Calculated properties

- BaYFe2O5 (space group Pmma, no. 51): r²SCAN+U largest atomic magnetic moment 3.73 μ_B, μ<sub>0M</sub> 0.00 T, magnetic energy difference ΔE = E<sub>other</sub> − E<sub>FM</sub> (lowest-energy other order) -169 meV per magnetic atom
- Fe5Al6 (space group I4/mmm): r2SCAN largest atomic magnetic moment 2.23 μ_B, μ<sub>0M</sub> 0.00 T, unsigned degree of spin polarisation at E<sub>F</sub> 0.00 %, magnetic energy difference ΔE = E<sub>other</sub> − E<sub>FM</sub> (lowest-energy other order) -62 meV per magnetic atom